Q: What does DD-PBE0 on HSE06 geometries give for an O vacancy defect (Vac_O) in cubic Y₂O₃ in No. 206 (charge +1, spin 1/2, about C1 symmetry, nucleus: Y with 5 O at 2.18 to 2.30 Å, 4.25 Å from the atom with the most spin) (remark: hardly checked against measurements for such a metal; the orbital term is left out, and may be large; the isotropic part lacks core polarization)?
A: The isotropic HFCC of ⁸⁹Y is -56.4 MHz and the A_dip(⁸⁹Y) (A∥ = A_iso + 2A_dip) is -4.30 MHz.